formula	space group	functional	result
Cr1 Se4 Zr2	C2/m	r2SCAN	ρλ along the worst axis 79.8 ×10⁻¹⁶ Ω m²
Ni15CuZn4	P4/mmm	r2SCAN	ρλ along the worst axis 10.9 ×10⁻¹⁶ Ω m²; degree of spin polarization of the current 36 %
Al1 Rh2 Zr1	I4/mmm	r2SCAN	ρλ along the worst axis 76.7 ×10⁻¹⁶ Ω m²
Ca2 Ge1 P3 Rh4	P4̄m2	r2SCAN	ρλ along the worst axis 55.7 ×10⁻¹⁶ Ω m²
Pt2 Sr1 Y1 Zn2	P3̄m1	r2SCAN	ρλ along the worst axis 22.4 ×10⁻¹⁶ Ω m²
Ba2 Bi2 La2 P1	I4/mmm	r2SCAN+rVV10	ρλ along the worst axis 79.1 ×10⁻¹⁶ Ω m²
Fe5Ni2Ir	I4/mmm	r2SCAN	ρλ along the worst axis 10.4 ×10⁻¹⁶ Ω m²; degree of spin polarization of the current 65 %
Ca2 Pd1 Pt2	Immm	r2SCAN	ρλ along the worst axis 41.6 ×10⁻¹⁶ Ω m²